We ran r2SCAN on HSE06 geometries on Co at the Si position (Co_{Si}) in 3C-SiC (3C polytype, charge 0, spin 1/2, about Cs symmetry, nucleus: C with 3 Si at 1.86 to 1.90 Å and 1 Co at 1.93 Å, 1.93 Å from the atom with the most spin) and found that its integrated spin magnetization in the atom's Voronoi volume is -0.009 electrons.

We ran spin-polarized r2SCAN+rVV10 on geometries relaxed without spin on the short-circuited RuO2(100)/Pca2_1-Hf0.5Zr0.5O2(001)/RuO2(100) heterostructure with each electrode terminated by its O plane (8 cation planes thick, ordered alloy, rutile RuO2 strained to fit the film, abrupt single-domain model, polarization counted from cubic fluorite, with 1/2 N added for each outermost cation at its top interface, at the top electrode) (remark: the same calculation in r2SCAN+rVV10 missed its lab check; sensitive to spin; includes any change in the interface's bonding) and found that its Φ_n(P away from electrode) − Φ_n(P toward electrode) is 0.09 eV.

When the reaction O(surface) + Cl2(g) → 2 Cl(surface) + 1/2 O2(g) on (0001)-oriented α-phase Al2O3 (initially adsorbate-free) with 2 Cl substituted per O removed, at 2.9 O removed per nm² (cell area 1.37 nm²) is calculated with r2SCAN+rVV10 (remark: not checked against measurements; a rebuilt layer, which a real surface needn't reach), the mean energy of reaction for building up this coverage from zero is -1.12 eV.

We ran RPBE//rev-vdW-DF2 on the reaction Rh(CH2CHCHCH2)(Cp)* → Rh(CH2CHCCH2)(Cp)* + H* on Rh(111) precovered with 1.9 (Cp) per nm² (A = 1.57 nm²) (remark: an adsorbate's ring lies on the surface, and has nearly left its metal; an adsorbed state may be short-lived; DFT didn't follow the whole path; the reactant is unbound in this method, so this means little) and found that its activation energy from the adsorbed reactant is 1.22 eV.

We ran r2SCAN on an O atom (neighbours Zn at 1.90 Å (which has 3 O), Zn at 2.01 Å (4 O), Zn at 2.02 Å (4 O), Zn at 2.04 Å (4 O); 2.41 Å from the defect) at an O vacancy (charge +2; the missing O was bonded to 4 Zn; nearest metals Zn at 1.9 Å, Zn at 2.1 Å, Zn at 2.4 Å, Zn at 2.9 Å and Zn at 2.9 Å) in In-Zn-O in the amorphous phase (In:Zn at. ratio 1:3) (remark: such values missed their lab check; a learned potential made the glass) and found that its electric quadrupole coupling constant C_Q of the O-17 nucleus is -2.52 MHz and its asymmetry parameter η of the electric field gradient tensor is 0.57.

We ran harmonic transition-state theory on rev-vdW-DF2 on the reaction Co(acac)2* → Co(CH3C(O)CHC(CH2)O)(acac)* + H* on Co/Si-terminated CoSi(100) precovered with 6.4 Cl per nm² (1.56 nm² cell, acac: acetylacetonate) (remark: this method missed its lab check on clean surfaces' barriers; any barrier to entering the layer is left out; may be too fast, as any rise to the separated fragments isn't counted) and found that its log10(reaction probability per collision from the gas) at 300 °C, site blocking by the layer ignored is -8.5.

When a Zn atom (bonded to 4 O; 3.18 Å from the defect) at an O vacancy (charge 0; the missing O was bonded to 1 Ga and 2 Zn; nearest metals Ga at 1.5 Å, Zn at 1.5 Å, Zn at 1.8 Å, Ga at 3.1 Å and Zn at 3.2 Å) in amorphous Ga-Zn oxide (Ga:Zn = 1:5) is calculated with LAK on r2SCAN geometries (remark: such values missed their lab check; a learned potential made the glass), the ⁶⁷Zn quadrupolar coupling constant C_Q is 42.4 MHz.

We ran rev-vdW-DF2 on the TS for H penetration into the Si/Ti-terminated Ti5Si3(0001) surface (most weakly held atom of an adsorbed H layer, 10.4 atoms per nm² (5 per cell), remainder left on the surface, between the shallow (≤ 2.15 Å) and deeper (2.15–4.3 Å) minima, both lowest-energy sites) and found that its perpendicular height of hydrogen measured from the outermost atoms of the clean surface is -2.65 Å, its shortest H–Ti distance is 1.84 Å, its shortest distance from this hydrogen atom to another hydrogen atom of the layer is 3.12 Å and its net Bader charge of H is -0.71 e.

When the Si-C pair (Si_{Hf}–C_{O}) in polar orthorhombic HfO2 (Pca21) (charge +1, spin 1/2, on the O site with 4 Hf at a mean 2.18 Å, about C1 symmetry, nucleus: O with 3 Hf at 2.02 to 2.14 Å, 3.14 Å from the atom with the most spin) is calculated with r2SCAN on HSE06 geometries (remark: the electron may be partly the host's own; in a test radical the isotropic part was over 25% off the all-electron value), the isotropic ¹⁷O hyperfine constant A_iso is -8.94 MHz and the ¹⁷O dipolar hyperfine coupling T (A∥ = a_iso + 2T) is -3.40 MHz.

When the reaction HCOOH* → HCO* + OH* on Ru(10-15) precovered with 1.8 acac per nm² (1.69 nm² cell, acac: acetylacetonate) is calculated with optB88-vdW//rev-vdW-DF2 (remark: the same calculation in rev-vdW-DF2 missed its lab check on clean surfaces' barriers; the clean surface's value is doubtful; the clean surface's cell may differ in width), the transition-state energy relative to that on the clean surface, both referenced to the gas phase is -0.15 eV.

We ran ωB97M-V//r2SCAN+rVV10 with a CCSD(T) cluster correction on the etch step (*N)2(*NH)Si(NH2) + HI(g) → (*N)2(*NH)SiI + NH3(g) (HI replacing NH2) on β-Si3N4(0001) with 6.0 NH2 and 6.0 NH per nm² (1.50 nm² cell) (remark: r2SCAN+rVV10 missed its lab check on barriers; a higher saddle may lie on the way; the saddle covers only a later part of the step; the saddle may be that of another motion) and found that its energy barrier from the adsorbed state is 2.02 eV.

When a surface Zr atom (bonded to 6 O, and to O of the adsorbate; 1.5 Å below the adsorbate-free surface's top heavy atom) beside intact adsorbed BuPO3H2 on hydroxylated monoclinic ZrO2(-111), with 4.5 bridging OH per nm² (coverage 0.75 per nm²) is calculated with PBEsol ΔSCF on r2SCAN+rVV10 geometries (remark: its lab check passed, but had no case like this; its calibration, in a metal, may not carry over; at best metastable, as a reacted form is lower; less sure for a transition metal in a compound), the Zr 3d5/2 core-level binding energy (CLBE, from the surface's pre-adsorption vacuum level, aligned to one measured peak) is 185.68 eV.

We ran r2SCAN on the Ti-Si pair (Ti_{Hf}–Si_{Hf}) in HfSiO4 (I41/amd) (q = 0) and found that its net Bader charge of one oxygen atom located 3.6 Å from the centre of the defect is -1.44 e, its net Bader charge of one oxygen atom located 3.7 Å from the centre of the defect is -1.44 e, its net Bader charge of one oxygen atom located 3.9 Å from the centre of the defect is -1.44 e and its net Bader charge of one silicon atom located 4.0 Å from the centre of the defect is 3.18 e.

We ran PBEsol on HSE06 geometries on the La-La pair (La_{Zr}–La_{Zr}) in HfZrO4 (Pc) (polar orthorhombic phase, Hf and Zr in alternate (001) planes, charge -1, spin 1/2, about C1 symmetry, nucleus: O with 1 O at 2.06 Å, 2 Hf at 2.17 to 2.36 Å and 2 Zr at 2.23 to 2.27 Å, 2.06 Å from the atom with the most spin) (remark: this charge is never the stable one) and found that its isotropic ¹⁷O hyperfine constant A_iso is -53.1 MHz, its ¹⁷O dipolar hyperfine coupling T (A∥ = a_iso + 2T) is -56.9 MHz, its quadrupolar coupling constant χ of oxygen-17 is -5.21 MHz and its integrated spin magnetization in the atom's Voronoi volume is 0.360 electrons.

We ran HISS on Al substituting for Ga, with F added, near the a-HfO2/a-InGaZnO4 interface (distance from interface 1 into the amorphous InGaZnO4: 1.0 Å) (remark: one site in one model; shallow levels aren't counted; the passivant doesn't stay bonded at the defect; includes a wider rearrangement of the stack) and found that its q(E_F = E_VBM), a-InGaZnO4 is 1 e and its stable defect charge for the Fermi level at the bottom of the conduction band of amorphous InGaZnO4 is -1 e.

We ran r2SCAN+rVV10 on the 7-cation-layer free-standing (0001) slab of hexagonal wurtzite AlN (P63mc) (2×2 surface cell, positive face with 3 OH⁻ added, negative face with 3 H⁺ added, 1 Ga replacing Al per 33 Å² cell, located in the negative face's outermost cation layer) (remark: not checked against measurements; sensitive to the arrangement of H; the k-mesh can miss a band edge) and found that its IP of the P+ surface is 5.37 eV, its ionisation energy at the polarisation's negative face is 3.52 eV, its P+ surface electron affinity is 2.72 eV, its electron affinity (negative polarization face) is 0.87 eV and its calculated band gap (counting any surface states) is 2.66 eV.

We ran rev-vdW-DF2 on r2SCAN+rVV10 geometries on the reaction Si-O + CH3OH → Si-OCH3 + H-O of one molecule with one Si-O bond in p-OSG (SiCOH) with 2 CH3 per 3 Si (cell composition Si27C18O45H54) (for one representative 1.61 Å Si–O bond, attacked Si coordinated by 4 O, leaving O by 2 Si, Si–O–Si angle 143°) (remark: barely checked against measurements; the glass is a bond-switching model; probably about 0.2 eV too low, to judge by coupled cluster on molecules; the highest of 2 saddles) and found that its E_TS (vs. free gas + empty glass) is 1.23 eV and its activation barrier ΔE‡ referenced to the molecule's most stable precursor state at the bond is 1.70 eV.

When a Zn atom (neighbours O at 2.07, 2.08, 2.08 and 2.20 Å; H at 1.83 Å; nearest metal Zn at 3.10 Å; 1.72 Å from the defect) at an O vacancy holding one H (charge 0; as H on metal; the missing O was bonded to 2 Ga and 1 Zn; nearest metals Zn at 1.7 Å, Ga at 2.1 Å, Ga at 2.5 Å, Ga at 3.0 Å and Ga at 3.2 Å) in Ga-Zn-O in the amorphous phase (Ga:Zn at. ratio 2:1) is calculated with HSE06 on r2SCAN geometries (remark: a learned potential made the glass; it may ionize in a larger cell; this form is never the stable one in HSE06), the s-projected atomic spin population (PAW sphere) is 0.021 electrons, the atomic p spin population (PAW sphere) is 0.012 electrons and the net spin of d character in the atom's projector augmented-wave sphere is 0.004 electrons.

We ran LAK on r2SCAN geometries on 3C-SiC (F-43m) containing 3.0×10²¹ cm⁻³ of substitutional Se_C (6.25% of the C sublattice) (periodic neutral impurities, r2SCAN lattice of the undoped host, spin-orbit coupling neglected) (remark: not checked against measurements) and found that its energy shift of the top of the valence band on doping, with the cores of the host atoms lined up is -0.134 eV, its unfolded spectral weight of the valence band maximum is 97 %, its Se character at the top of the valence band is 7.9 %, its host-core-aligned shift of the conduction band minimum (CBM) with doping is -0.448 eV, its CBM spectral weight is 98 % and its Se-projected weight of the conduction-band edge is 4.5 %.

We ran r2SCAN+rVV10 on EtSH adsorbed on AlN(10-10), with one OH on each top Al and one H on each top N (undissociated, 1.08 molecules/nm²) (remark: not checked against measurements; the surface is metastable, as it has a lower form) and found that its energy of adsorption, negative when adsorption is favorable is -0.47 eV.

We ran CCSD(T)//ωB97X-D3(BJ) on the gas-phase dissociative electron attachment e⁻ + MoCl4(OMe) → MoCl4 + OCH3⁻ (remark: not checked against measurements; some of this molecule's thresholds have a large triples correction) and found that its thermochemical threshold E_th(0 K) is 0.87 eV.

We ran r2SCAN molecular dynamics on the recoil ejection of Br from the surface of initially bare Cu(110), then modified (added Br: 2.8 per nm²) (kick along the outward normal to the Br atom, which has 2 Br-Cu bonds to the surface and is outermost, 0.72 nm² cell at 0 K) (remark: not checked against measurements) and found that its estimated residual outward kinetic energy of Br after escape, for a recoil energy of 3.941 eV is 0.17 eV and its estimated residual outward kinetic energy of Br after escape, for a recoil energy of 5.099 eV is 1.42 eV.

We ran r2SCAN+rVV10 on a free-standing (10-10) film of 6 cation layers cut from wurtzite (P63mc) AlN (3×2 cell, bare, doped with 1 Y for Al per 92 Å² cell, dopants in the outermost cation layer) (remark: not checked against measurements; the k-mesh can miss a band edge) and found that its E_vac − E_VBM at the surface closest to the dopants is 4.89 eV, its ionization energy at the surface far from the dopants is 5.76 eV, its electron affinity (E_vac − E_C), near-dopant face is 2.02 eV, its far-side electron affinity is 2.89 eV and its calculated band gap (counting any surface states) is 2.87 eV.

When SiH2Cl2 adsorbed on the Ni/Si-terminated (111) surface of NiSi precovered with 1.9 dmap per nm² (1.54 nm² cell, dmap: 1-dimethylamino-2-propoxide) is calculated with rev-vdW-DF2 (remark: this method missed its lab check on clean surfaces; an adsorbed state may be short-lived; only a state on top of the layer, and a chemisorbed one may have been missed; the layer has a lower arrangement that the search missed), the E_ad (negative = bound) is -0.32 eV.

We ran r2SCAN on the recoil ejection of Ti from the surface of bare TiC(100) (kick along the outward normal to the Ti atom, which has 5 Ti-C bonds to the surface and lies 0.10 Å below the highest atom, 0.75 nm² cell at 0 K) and found that its mean length of its Ti-C bonds to the surface before the kick is 2.14 Å, its initial Bader charge of the Ti recoil atom is 1.72 e and its average Bader charge on the bonded C neighbours prior to recoil is -1.70 e.

When Cl atom adsorption on the (111) surface of Al (Fm-3m) (chlorine coverage of one atom per 8.5 Å of step, on unreconstructed vicinal (332) with terraces of width 13.1 Å and close-packed B steps exposing triangular microfacets) is calculated with PBEsol (remark: the same calculation in r2SCAN+rVV10 missed its lab check), the energy gain on moving from the preferred terrace site to the preferred step site (positive if more stable at the step) is 0.36 eV, the ΔE_step per unit step length (Cl, terrace → step) is -43 meV/Å, the log10 of the step-to-terrace site occupancy ratio (most stable site of each, dilute Boltzmann estimate at 25 °C) is 6.2, the log10 of the step-to-terrace site occupancy ratio (most stable site of each, dilute Boltzmann estimate at 200 °C) is 3.9 and the log10 of the step-to-terrace site occupancy ratio (most stable site of each, dilute Boltzmann estimate at 400 °C) is 2.7.

When a hydroxyl's H at interstitial H (charge -1; with two electrons trapped on metals) in amorphous indium gallium zinc oxide with an atomic ratio of In:Ga:Zn = 2:1:2 is calculated with HSE06 on r2SCAN geometries (remark: such values missed their lab check, which had only other elements; a learned potential made the glass; most sites may ionize in a larger cell; some sites aren't minima in HSE06; most sites include a lasting rearrangement of the glass; most sites are probably less stable than at charge +1), the magnitude of the ²H NQCC C_Q, 30-site average is 0.235 MHz, the smallest ²H NMR quadrupolar coupling magnitude C_Q in a set of 30 sites is 0.141 MHz, the upper end of the range of ²H C_Q magnitudes at 30 sites is 0.312 MHz, the 1σ variation over 30 sites in the unsigned ²H NMR quadrupolar coupling C_Q is 0.049 MHz, the average absolute quadrupolar coupling constant C_Q of H-2, 3 sites with its O bonded to 2 In is 0.263 MHz and the absolute ²H quadrupole coupling constant C_Q, averaged over the 3 sites where the attached O is coordinated by 2 In and 1 Ga is 0.199 MHz.

We ran ωB97M-V//ωB97X-D3(BJ) on the reactant complex of the gas-phase abstraction Ir(EtCp)(CO)2 + CH3 → Ir(cyclo[C(CHCH3)CHCHCHCH])(CO)2 + CH4 (total electron spin 1/2) (remark: not checked against measurements) and found that its enthalpy minus the summed enthalpies of the isolated reactants, all at 298 K is -4.2 kJ/mol.

We ran RPBE//r2SCAN+rVV10 on the removal of one surface atom as SiF(g) on partially F-substituted Si(100)-(2×1):Br (one Br per dimer atom, 3.4 Br nm⁻² exchanged for F) (cell area 1.18 nm²) (remark: not checked against measurements; an upper bound) and found that its removal energy at the easiest site found, with any ligands taken from the surface is 5.14 eV.

We ran HISS on the vacancy-S pair (V_{Ga}–S_{N}) in hexagonal GaN (μ_tot(q = 0) = 2 μB, μ_tot(q = -1) = 1 μB) (remark: such barriers missed their lab check, and real ones can be far lower) and found that its Marcus activation energy for electron capture by the defect in charge state 0 is 0.70 eV and its nonradiative hole capture barrier in the Marcus approximation, charge state -1 before capture is 0.56 eV.

When the band of the symmetric C-H stretch of CH3 bonded to O (3 modes per cell) at the reacting site after the step O-H* + Si(nPr)(OMe)3 → O-Si(OMe)3* + C3H8 on amorphous SiO2 with 4.1 OH per nm² (1.5 nm² cell) is calculated with rev-vdW-DF2 (remark: such values missed their lab check in r2SCAN+rVV10; one small patch, and a learned potential made the glass; the product may have lower forms), the intensity-weighted band centre (harmonic) is 2928 1/cm.

When a Ga atom (neighbours O at 1.84, 1.85 and 1.85 Å; H at 1.54 Å; nearest metal Zn at 2.90 Å; 1.54 Å from the defect) at an O vacancy with one H 2.0 Å away (charge -1; as H on metal; the missing O was bonded to 1 In and 2 Ga; the metals nearest to the vacant site are Ga at 1.5 Å, In at 1.6 Å, Ga at 2.3 Å, Ga at 3.3 Å and Zn at 3.6 Å) in amorphous indium gallium zinc oxide with an atomic ratio of In:Ga:Zn = 1:4:1 is calculated with HSE06 on r2SCAN geometries (remark: such values missed their lab check; a learned potential made the glass; metals trap two of the electrons, and in HSE06 such forms are almost never as stable as charge +1), the quadrupole interaction constant C_Q of the ⁷¹Ga nucleus is 24.2 MHz and the asymmetry parameter η of the electric field gradient tensor is 0.88.